Computed values

## Ru(hfac)(CO)2 adsorbed on Ru(0001), hfac: hexafluoroacetylacetonate
RPBE//rev-vdW-DF2 results
remark: the same calculation in rev-vdW-DF2 missed its lab check
formation energy relative to Ru(s), CH<sub>4</sub>(g), H<sub>2</sub>O(g), HF(g) and H<sub>2</sub>(g): 15.01 eV

## adsorbed CHC on Mo(321)
rev-vdW-DF2 results
remark: this method missed its lab check
formation energy relative to CH<sub>4</sub>(g) and H<sub>2</sub>(g): 1.12 eV

## O-site Cl dopant in low-density a-InGaZnO<sub>4</sub> (5.24 g/cc), O site, pre-defect bonds 1.86/1.90 Å to Ga and 2.03/2.27 Å to Zn, E<sub>F</sub> = E<sub>C</sub>, vs. ½Cl<sub>2</sub> and ½O<sub>2</sub>
DD-PBE0 results
remark: a learned potential made the glass; not checked against measurements; one site in one model
defect formation energy, q = +1: 2.61 eV